DFT results

HSE06 predicts that Mo10B4AsP (space group I422) (+1% uniaxial strain along [100]) has a DOS near EF (about ±0.4 eV) of 0.530 states/eV per atom, an energy relative to the unstrained structure of 1.350 meV/atom and a σ_uniaxial (tensile > 0) of 3.324 GPa.